When the gas-phase reaction Mg(EtCp)2 → Mg(EtCp) + EtCp is calculated with PBE0-D3(BJ), the shortest Mg-C distance to the leaving group in the reactant geometry is 2.315 Å, the maximum Mg–C bond distance to the dissociating ligand in the undissociated reactant is 2.344 Å, the cumulative Wiberg-Mayer bond order of the leaving ligand to the remaining fragment is 0.31, the net Bader charge on the leaving group in the reactant is -0.85 e and the electronic dissociation energy with fragments kept at their geometries in the reactant is 352 kJ mol⁻¹.